Simulation summary

We ran GGA-PBEsol on monoclinic (P21/c) ZrO2 with Mg on 6.25% of the cation sites and Mo on 6.25% of the cation sites (stress-free, one quasi-random Zr28Mg2Mo2O64 cell) and found that its ε$_{r}$^S (static, mean) is 22.5, its lowest principal clamped static permittivity ε^S is 17.9, its intermediate principal static dielectric constant at constant strain is 23.8 and its highest principal static k value at fixed strain is 25.7.
When the reaction Ni(CH2CHCH2)(Cp)* → Ni(CH2CHCH)(Cp)* + H* on Ni/Si-terminated NiSi(111) precovered with 4.3 I per nm² (lateral cell area: 1.16 nm²) is calculated with rev-vdW-DF2 (remark: this method missed its lab check on clean surfaces' barriers; the layer rearranges into a higher form than its reference, and a lower one may exist; the clean surface was searched harder than the layer; it binds differently on the clean surface), the difference in gas-referenced transition-state energy between the covered and clean surfaces (covered − clean) is 0.88 eV.
When a Zn atom (bonded to 5 O; to 6 O without the defect; 2.62 Å from the defect) at an O vacancy with one H 4.2 Å away (charge -1; as H on metal; the missing O was bonded to 1 In and 3 Zn; the metals nearest to the vacant site are Ga at 1.5 Å, In at 1.8 Å, Zn at 2.5 Å, Zn at 2.6 Å and Zn at 3.3 Å) in amorphous In-Ga-Zn oxide (In:Ga:Zn = 1:1:4) is calculated with LAK on r2SCAN geometries (remark: such values missed their lab check; a learned potential made the glass; metals trap two of the electrons, and in HSE06 such forms are almost never as stable as charge +1), the ⁶⁷Zn NQCC (C_Q) is 19.9 MHz.
When an O atom (bonded to 2 In and 1 Zn; 3.70 Å from the defect) at interstitial H (charge -1; as a hydroxyl; nearest metals Zn at 2.5 Å, In at 2.6 Å, In at 2.9 Å, In at 2.9 Å and In at 3.0 Å) in amorphous ternary oxide containing indium and zinc in a mole ratio of 5 to 1 is calculated with HSE06 on r2SCAN geometries (remark: such values missed their lab check; a learned potential made the glass; it may ionize in a larger cell; metals trap two of the electrons, and in HSE06 such forms are almost never as stable as charge +1), the ¹⁷O quadrupole coupling C_Q (eQV_zz/h) is -4.59 MHz.
We ran optB86b-vdW on a parallel bilayer of CdI2-type ZnCl2 on PtS2 in AbC CaB stacking (anion positions in capital letters, lowest plane first, strained to remove the lattice mismatch) (remark: not checked against measurements) and found that its interlayer sliding energy measured from the AbC AbC registry is 62.35 meV per unit cell, its interlayer separation measured between the facing planes of atoms is 3.636 Å and its electrostatic potential offset between vacuum plateaus (top minus bottom) is 83.4 mV.
We ran r2SCAN+rVV10 on the band of the symmetric Si-Cl stretch of Cl bonded to Si (mixed with the torsion of OH bonded to Si; skeletal bend at Si bonded to two Cl and two O; one mode per cell) at the reacting site after the step O-H* + O-SiCl3* → (O)2SiCl2* + HCl (earlier: SiCl4 binds at O-H and loses Cl as HCl) on amorphous SiO$_{2}$ with 4.1 OH/nm² (A$_{cell}$ = 1.5 nm²) (remark: one small patch, and a learned potential made the glass; the product may have lower forms; less sure, as it couples to atoms that were held) and found that its weight of the assigned motion in the band is 37 %.
When gaseous Ge(dmamp) (name: (1-dimethylamino-2-methyl-2-propoxo)germanium) is calculated with G0W0@ωB97X-D3(BJ)//ωB97X-D3(BJ) (remark: not checked against measurements), the BE of occupied level 13 (levels counted from the highest, degeneracies grouped) is 13.9 eV, the BE of occupied level 14 (levels counted from the highest, degeneracies grouped) is 14.1 eV, the BE of occupied level 15 (levels counted from the highest, degeneracies grouped) is 14.4 eV, the BE of occupied level 16 (levels counted from the highest, degeneracies grouped) is 14.8 eV, the BE of occupied level 17 (levels counted from the highest, degeneracies grouped) is 15.4 eV and the BE of occupied level 18 (levels counted from the highest, degeneracies grouped) is 16.8 eV.
When polar Pca2₁ Hf$_{0.5}$Zr$_{0.5}$O$_{2}$ containing Be on 3.12% of cation sites together with compensating O-site vacancies on 1.56% of O sites (uniform switching with polar-spacer interchange, (111) film, ε$_{biax}$ = -2%, one quasirandom Zr$_{16}$Hf$_{15}$BeO$_{63}$ cell) is calculated with DFT-LDA (remark: not checked against measurements), the polarization switching barrier is 39.1 meV per formula unit, the energy of the switched state referenced to the as-built state, dopants staying on the same sites is 19.0 meV per formula unit and the switched charge density along c divided by two (P$_{s}$) is 54.4 μC/cm².
When Pd migration by the vacancy mechanism in Ta2C [P-3m1] (on Ta's site, paired with a vacancy of Ta, rich limits set by the pure elements or spontaneous vacancies, ignoring other compounds) is calculated with optB86b-vdW on r2SCAN geometries (remark: the same calculation in r2SCAN missed its lab check; diffusion in real samples may be far faster), the Ta-rich activation energy for diffusion via equilibrium vacancies is 7.71 eV and the C-rich activation energy for diffusion via equilibrium vacancies is 6.72 eV.
We ran transition-state theory on r2SCAN+rVV10 with PBEsol's prefactor on a single Sb adatom at an A step (with a square microfacet) of Pd(111) (remark: this method missed its lab check on barriers; the slab's magnetism may be an artefact; the prefactor is assumed, and may be tenfold off) and found that its step-edge exchange rate per path for adatom descent at 25 °C is 3.5e+10 s⁻¹ and its step-edge exchange rate per path for adatom descent at 100 °C is 8e+10 s⁻¹.
When an interstitial Al atom in rhombohedral bismuth selenide [R$\bar{3}$m, No. 166] is calculated with HSE06 + a hydrogenic model with r2SCAN's band mass (remark: a lower state may be missing; spin-orbit coupling matters here, and is left out; this method missed its lab check), the charge-state transition level (3+/2+) referenced to the VBM is 0.83 eV, the charge-state transition level (3+/2+) under the CBM is 0.01 eV, the charge-state transition level (2+/+) referenced to the VBM is 0.84 eV, the charge-state transition level (2+/+) under the CBM is 0.00 eV, the charge-state transition level (+/0) referenced to the VBM is 0.84 eV and the charge-state transition level (+/0) under the CBM is 0.00 eV.
When a pair made of substitutional Si on the Hf site and substitutional Si on the Hf site in hafnium oxide [Pca2$_{1}$, No. 29] (charge +1, spin 1/2, about C1 symmetry, nucleus: Hf with 7 O at 2.03 to 2.29 Å, 3.71 Å from the atom with the most spin) is calculated with HSE (remark: a lower, rearranged state exists; the electron may be partly the host's own), the ∫(ρ↑ − ρ↓) dV over the atom's Voronoi cell is -0.002 electrons and the atomic d spin population ρ$_{d}$ (PAW sphere) is -0.002 electrons.